DFT results

Q: What does HSE06 give for an O vacancy near the interface of Al₂O₃ on cation-terminated In₀.₅Ga₀.₅As(001) (0.8 Å into the amorphous Al2O3 from interface 2, the lower cation-terminated (001) face of In0.5Ga0.5As against Al2O3, at a site bonded to 1 Al + 1 Ga + 1 In) (remark: one site in one model; includes a wider rearrangement of the stack; a lower structure may be missing; this method missed its lab check)?
A: The transition level above valence band of In0.5Ga0.5As (+2/0) is 0.05 eV, the transition level below conduction band of In0.5Ga0.5As (+2/0) is 0.47 eV, the transition level above valence band of amorphous Al2O3 (+2/0) is 2.02 eV and the transition level below conduction band of amorphous Al2O3 (+2/0) is 3.42 eV.